Calculated properties

| Formula | Space group | Case | Theory | Remark | Result |
|---|---|---|---|---|---|
| alpha-GaN | - | (Li_{Ga} + V_{N}) complex, charge 0, spin 1/2, about Cs symmetry, nucleus: Ga with 4 N at 1.93 to 1.99 Å, 5.27 Å from the atom with the most spin, mean of 2 alike | DD-PBE0 on HSE06 geometries | this charge is never the stable one | e²qQ/h for ⁶⁹Ga 14.9 MHz; net spin within the atom's Voronoi cell 0.004 electrons |
| beta-Ga₂O₃ | C2/m, #12 | (Ti_{Ga} + Oᵢ) complex, charge 0, spin 1/2, on the Ga site with 6 O at a mean 2.00 Å, about C1 symmetry, nucleus: Ga with 6 O at 1.88 to 2.14 Å, 3.35 Å from the atom with the most spin | HSE06 hybrid DFT | this charge is never the stable one | e²qQ/h for ⁶⁹Ga -20.1 MHz; asymmetry parameter η 0.43; net spin within the atom's Voronoi cell -0.001 electrons; s-orbital spin population in the atom's PAW sphere -0.002 electrons; net p-electron spin within the atom's projector augmented-wave sphere -0.001 electrons; d-orbital spin population in the atom's PAW sphere 0.001 electrons |